According to LDA on r2SCAN geometries, 1/2[11̄0](111) slip in gallium phosphide (GaP) [F4̄3m] (in the shuffle set, with 10×10²⁰ free holes per cm³) (remark: not checked against measurements) has an unstable stacking-fault energy, relaxed only along the normal of 1388 mJ/m². According to PBE0-D3(BJ)//ωB97X-D3(BJ), the gas-phase ion-pair formation e⁻ + BH3(NMe3) → BH2(NMe3)⁺ + H⁻ + e⁻ (remark: not checked against measurements) has a thermochemical threshold at 0 K of 8.82 eV. At the rev-vdW-DF2 level, O₃ on clean Al(111) (coverage 0.91 per nm², reacted: split into 3 × O (on Al), 2 O-O bonds opened) (remark: the same calculation in r2SCAN+rVV10 missed its lab check; other products may be lower) shows a reactive adsorption energy from the gas (negative if exothermic) of -15.48 eV. At the GGA-PBEsol level, tetragonal P42/nmc ZrO₂ with Gd substituting 6.25% of the cation sites and charge-compensating vacancies on 1.56% of the O sites (clamped to the polar phase's (111) plane at -3% biaxial strain, in its own lowest orientation, one quasi-random Zr30Gd2O63 cell) (remark: not checked against measurements; the tetragonal cell is distorted, and is tetragonal only on average) shows a short lattice constant of the pseudocubic cell of 5.109 Å, a middle pseudocubic lattice parameter of 5.139 Å and a longest cell edge in the pseudocubic setting of 5.278 Å. At the r²SCAN level, gallium arsenide (GaAs) [F4̄3m] (under a constant hydrostatic pressure of 8 GPa, in shear on (111) along [11-2], other stresses relaxed, stress and strain counted from the hydrostatic state) shows a relative volume change at 1.4% shear strain of 0.0 %, a relative volume change at 3.5% shear strain of 0.0 %, a relative volume change at 7% shear strain of -0.1 %, a relative volume change at 10.5% shear strain of -0.2 %, a relative volume change at 14% shear strain of -0.5 % and a relative volume change at 17.5% shear strain of -0.7 %. According to rev-vdW-DF2, the band of the Si-O stretch of O bonded to Hf and Si (mixed with the antisymmetric Hf-O stretch of O bonded to Hf and Si; the lower in wavenumber of 2 such; one mode per cell) at the reacting site after the step Hf-O-H* + SiCl4 → Hf-O-SiCl3* + HCl (earlier: HfCl4 binds at O-H and loses Cl as HCl, then H2O replaces the grafted group's Cl with OH, releasing HCl (three times)) on α-cristobalite SiO2(101) with 4.9 single silanols per nm² (1.6 nm² cell) (remark: such values missed their lab check in r2SCAN+rVV10; the product may have lower forms) has a vibrational frequency in the harmonic approximation of 965 cm⁻¹. According to r²SCAN, the 24 Zn atoms in a-InGaZnO (In:Ga:Zn = 1:3:2) (defect-free, quenched sample 5) (remark: not checked against measurements; a learned potential made the glass) has an rms deviation of per-atom initial-state Zn 1s shifts from their mean of 0.24 eV, a minimum minus mean Zn 1s binding energy in the initial-state approximation of -0.47 eV and a maximum initial-state Zn 1s CLS (site BE minus the atoms' mean BE) of 0.37 eV. According to r2SCAN ΔSCF, a Zn atom (neighbours O at 1.96, 2.03 and 2.03 Å; H at 1.65 Å; nearest metal Zn at 2.77 Å; 1.65 Å from the defect) at interstitial H (charge -1; as H on metal; nearest metals Zn at 1.6 Å, Zn at 1.8 Å, Zn at 2.6 Å, Ga at 2.9 Å and Zn at 3.2 Å) in amorphous oxide of Ga and Zn in the atomic ratio 1:5 (remark: not checked against measurements; a learned potential made the glass; usually not the lowest form at this charge; without the cell's charged background, about 0.2 eV higher per unit of positive charge) has a Zn 2p XPS binding energy shift vs. the mean over Zn atoms in the defect-free film of 0.22 eV. According to r2SCAN-D4//ωB97X-D3(BJ), the dipolar dissociation (DD) channel e⁻ + GeOF → O⁻ + [GeF]⁺ + e⁻ (gas phase) (remark: not checked against measurements) has a thermochemical threshold at 0 K of 10.42 eV. According to RPBE//rev-vdW-DF2, the reaction W(s) + WCl6(g) → 2 WCl3(s) (remark: this method missed its lab check, putting depositions too far uphill) has a reaction energy (electronic) of 0.65 eV, a Gibbs free energy of reaction at 200 °C and 1 bar partial pressure of each gas of 1.61 eV, a Gibbs free energy of reaction at 300 °C and 1 bar partial pressure of each gas of 1.80 eV and a Gibbs free energy of reaction at 400 °C and 1 bar partial pressure of each gas of 1.98 eV. According to HSE06 (partly with r2SCAN force constants) + T-matrix and Boltzmann transport, a Ge atom occupying a Mg lattice site in magnesium oxide (MgO) [Fm3̄m] (neutral, 1e20 defects/cm³) (remark: the same calculation in r2SCAN missed its lab check) has a lattice contribution to the thermal conductivity at 200 K of 61.2 W m-1 K-1, a lattice contribution to the thermal conductivity at 400 K of 32.1 W m-1 K-1 and a lattice contribution to the thermal conductivity at 600 K of 21.2 W m-1 K-1. At the HSE06 on r2SCAN geometries level, an O atom (bonded to 2 In and 1 Zn; 3.58 Å from the defect) at an O vacancy holding one H (charge +1; as H on metal; the missing O was bonded to 2 In and 2 Zn; nearest metals In at 2.0 Å, Zn at 2.2 Å, In at 2.2 Å, Zn at 2.3 Å and Ga at 3.4 Å) in amorphous InGaZnO4 of low density (5.24 g/cm³) (remark: such values missed their lab check; a learned potential made the glass) shows a nuclear quadrupole coupling constant C_Q of ¹⁷O of 5.35 MHz. According to r²SCAN, a vacancy of O next to interstitial H in HfSiO4 [I41/amd] (charge -1, C1 symmetry, atom: the defect's H, with 2 Hf, 3 O and 1 Si as neighbours) has a largest principal self-force constant with all other atoms frozen of 8.50 eV/Å², an on-site force constant along the intermediate principal axis (all other atoms fixed) of 4.63 eV/Å², an on-site force constant along the softest direction (all other atoms fixed) of 3.49 eV/Å² and a decrease in harmonic zero-point energy on replacing hydrogen with deuterium of 65 meV. According to ωB97M-V//ωB97X-D3(BJ), gaseous Co(CO)2 (name: dicarbonylcobalt) (remark: a ground state's spin is unsure; spin-contaminated) has a C 2p character of the excess-electron orbital in the relaxed anion of 65 %, an O 2p character of the excess-electron orbital in the relaxed anion of 22 %, a share of the attached electron's orbital in the relaxed anion not accounted for by the isolated atoms' occupied shells of 13 % and a root-mean-square radius of the excess electron's orbital at the optimized anion geometry of 2.4 Å. According to rev-vdW-DF2//r2SCAN+rVV10, the etch step (*Si)2(*SiCl)Si• + F2(g) → (*Si)2(*SiCl)SiF + F(g) (the dangling bond taking F from F2) on Si(100)-(2×1), with one Cl on each dimer atom (1.18 nm² cell) (remark: r2SCAN+rVV10 missed its lab check on barriers; its electronic state is in doubt; no saddle was found; other bonds change too; semilocal DFT tends to lower or remove radicals' barriers) has a highest overall barrier between any state and a later state, with the desorption step counted of 3.77 eV. At the optB88-vdW//rev-vdW-DF2 level, MoCl₄ on NH-precovered Mo(110) (10.7 NH/nm²) (1.12 nm² cell) (remark: the same calculation in rev-vdW-DF2 missed its lab check on clean surfaces; the layer rearranges into a higher form than its reference, and a lower one may exist; an adsorbed state may be short-lived; it may split as it lands) shows a change in adsorption energy relative to the clean surface (positive = weaker binding) of 3.25 eV. According to ωB97M-V//ωB97X-D3(BJ), the gas-phase dissociation SiMe(SiH3)⁺ → Si(SiH3) + CH3⁺ (remark: not checked against measurements) has a dissociation energy D_0 of 5.19 eV. At the B3LYP-D4/C-PCM level, the second transition state in the aqueous cleavage of the Zn-O bond of Zn(OH)(H2O)2-OIn(OH)2(H2O) (a cluster model of an oxide of In, Ga, Zn or Sn, such as IGZO or ITO) by F⁻ (3 further explicit waters, etchant at 1 mol/L, a path on which the metal first binds the new group; at this point: Zn-O breaks) shows a distance between the central Zn and the leaving O of 2.862 Å and a magnitude of the imaginary vibrational frequency of 89 cm⁻¹. At the HSE06 on r2SCAN+rVV10 geometries level, rutile TiO₂ with 1 Ti replaced by Sn in a supercell of 8 formula units ((110) film clamped to the lattice of RuO2, space group C2/m) (remark: not checked against measurements) shows a calculated bandgap of 3.59 eV. According to r2SCAN+rVV10//rev-vdW-DF2, SiICH₃ on Cu(111) (remark: the same calculation in rev-vdW-DF2 missed its lab check; some starts fell apart, so it may be short-lived) has an energy of formation from CH₄(g), SiH₄(g), HI(g) and H₂(g) of 0.82 eV. At the optB88-vdW//rev-vdW-DF2 level, Al(CH₃)₃* + TaBr₅* -> Al(CH₃)₃Br* + TaBr₄* on Al-terminated Al₃Ta (110) (remark: the same calculation in rev-vdW-DF2 missed its lab check; close to its periodic image, so may depend on the cell's size; only an estimate, as no saddle converged; further bonds break past the saddle) shows an ETS − EIS, with the reactants adsorbed separately as the initial state of 0.57 eV. At the PBE0-D3(BJ) level, the gas-phase reaction Pt(C5Me5)Me3 → Pt(C5Me5)Me2 + Me (remark: not checked against measurements) shows a bond dissociation enthalpy at 298 K of 210.6 kJ/mol and a molar reaction entropy Δ_rS_m at 298 K and 1 bar of 173 J/(mol K). At the ωB97X-D3(BJ) level, gaseous SbF2Br⁺ (doublet, cation of: bromodifluoroantimony) shows a harmonic normal-mode frequency no. 1 of 6 counted from the lowest of 85 cm⁻¹, a harmonic normal-mode frequency no. 2 of 6 counted from the lowest of 118 cm⁻¹, a harmonic normal-mode frequency no. 3 of 6 counted from the lowest of 172 cm⁻¹, a harmonic normal-mode frequency no. 4 of 6 counted from the lowest of 223 cm⁻¹, a harmonic normal-mode frequency no. 5 of 6 counted from the lowest of 696 cm⁻¹ and a harmonic normal-mode frequency no. 6 of 6 counted from the lowest of 715 cm⁻¹. At the r²SCAN level, a regular O atom near the interface of amorphous Al2O3 on amorphous InGa3Zn2O8 (1.9 Å into the amorphous Al2O3 from interface 2, total charge +1, reaction: O-H → H on another O, sought towards the channel's middle) (remark: one path at one site in one model; only H's modes are counted; not checked against measurements) shows a ZPE(TS) − ZPE(initial state), H isotope of -0.140 eV, a ΔZPE of the forward barrier for D of -0.099 eV, a ZPE correction to the reverse activation energy (H) of -0.150 eV, a ΔE_ZPE,rev (D) of -0.106 eV, a ZPE(final state) − ZPE(initial state), H isotope of 0.010 eV and a ΔZPE of reaction for D of 0.007 eV. According to rev-vdW-DF2, the reaction RuF4* → RuF3* + F* on Al-terminated RuAl(100) precovered with 4.7 I per nm² (1.07 nm² cell) (remark: this method missed its lab check on clean surfaces' barriers; the layer rearranges into a higher form than its reference, and a lower one may exist) has a forward barrier Ea,fwd, referenced to the adsorbed reactant of 0.82 eV, a reverse reaction barrier with respect to separately adsorbed products of 1.72 eV and a ΔETS relative to the clean surface (gas-phase reference for both) of 1.63 eV. At the transition-state theory on rev-vdW-DF2//r2SCAN+rVV10 level, the reaction O-H* + Hf(NMe2)4 → O-Hf(NMe2)3* + HNMe2 (Hf(NMe2)4 = tetrakis(dimethylamido)hafnium) at a full inhibitor layer of (dimethylamino)trimethylsilane (bound by SiMe3(NMe2) + H* → SiC3H9* + C2H7N; 3.4 per nm²), less one molecule per cell, on amorphous TiO2 with 4.1 OH per nm² (1.46 nm² cell, gas at 10 Pa) (remark: not checked against measurements; one patch of a glass that a learned potential made; with estimated vibrations) shows a log₁₀ of the net reaction rate per surface site (s⁻¹) at 150 °C, side reactions ignored of 1.6, a log₁₀ of the net reaction rate per surface site (s⁻¹) at 250 °C, side reactions ignored of 0.1 and a log₁₀ of the net reaction rate per surface site (s⁻¹) at 350 °C, side reactions ignored of -0.9. According to r2SCAN+rVV10, the tetragonal P42/nmc phase of ZrO₂ in which lanthanum replaces 12.5% of the cations, filling consecutive cation planes normal to the polar phase's b axis one at a time, and 3.12% of the oxygen atoms are removed for charge balance (stress-free, Zr28La4O62 cell) (remark: not checked against measurements; the tetragonal cell is distorted, and is tetragonal only on average) has a one third of the trace of the optical dielectric tensor of 4.99. According to transition-state theory on rev-vdW-DF2//r2SCAN+rVV10, the reaction Ru(EtCp)2 → C14H17Ru* + H* (by C-H scission; Ru(EtCp)2 = bis(ethylcyclopentadienyl)ruthenium) at a full inhibitor layer of (dimethylamino)trimethylsilane (bound by SiMe3(NMe2) → SiC5H14N* + ½ H2; 2.0 per nm²) on bare W(110) (1.48 nm² cell, gas at 10 Pa) (remark: not checked against measurements; the inhibitors move aside, over an unknown barrier; with estimated vibrations) has an Arrhenius activation energy of the reaction from the adsorbed state at 250 °C of 1.27 eV, a log10 of the first-order rate constant for reaction of the adsorbed species, in s⁻¹, at 250 °C of 0.4, a log kb (base 10, backward reaction, s⁻¹) at 250 °C of -0.7 and a log10 of the probability of reaction per gas-surface collision at 250 °C of -13.3. At the r2SCAN on r2SCAN+rVV10 geometries level, La substituting for Hf at the 180° domain wall on (110) in ferroelectric orthorhombic (Pca2_1) Hf₀.₅Zr₀.₅O₂ (with the tetragonal pattern reversed and the polar layers in register, cations ordered in planes that alternate along c, charge -1, defect at (0, 0, 0) of the non-polar parent's cell, one defect per 74 Å² of wall, wall moving with oxygen crossing the cation plane) (remark: not checked against measurements; depends on the cell's width) shows a pristine-wall migration barrier for the same area of wall of 0.262 eV. At the LAK on r2SCAN geometries level, an O atom (neighbours In at 2.10 Å (which has 5 O), In at 2.25 Å (4 O), In at 2.41 Å (6 O), In at 2.42 Å (6 O); 2.83 Å from the defect) at an O vacancy (charge +1; the missing O was bonded to 3 In; nearest metals In at 2.1 Å, In at 2.5 Å, In at 2.6 Å, In at 3.1 Å and In at 3.3 Å) in amorphous oxide of In and Zn in the atomic ratio 5:1 (remark: not checked against measurements; a learned potential made the glass; it may ionize in a larger cell; this form is never the stable one in HSE06) shows a one-third of the trace of the ¹⁷O hyperfine tensor of -81.0 MHz, a ¹⁷O hyperfine coupling Axx (smallest-magnitude principal value) of -67.0 MHz, a principal ¹⁷O HFCC (middle in magnitude) of -67.0 MHz and a ¹⁷O HFC tensor principal value of greatest magnitude of -109 MHz. At the HSE06 (partly with r2SCAN force constants) + T-matrix and Boltzmann transport level, a P atom occupying a N lattice site in hexagonal indium nitride (neutral, 1e20 defects/cm³, averaged over directions) (remark: the same calculation in r2SCAN missed its lab check) shows a phonon thermal conductivity at room temperature with mean free paths limited to 20 nm by boundary scattering of 10.7 W m-1 K-1, a phonon thermal conductivity at room temperature with mean free paths limited to 100 nm by boundary scattering of 24.6 W m-1 K-1 and a phonon thermal conductivity at room temperature with mean free paths limited to 1000 nm by boundary scattering of 48.8 W m-1 K-1. At the B2GP-PLYP-D3(BJ)//ωB97X-D3(BJ) level, the gas-phase dissociative electron attachment e⁻ + Hf(SiMe3)(OMe)3 → Hf(OMe)3 + SiMe3⁻ (remark: not checked against measurements) shows a thermochemical threshold at 0 K of 2.10 eV.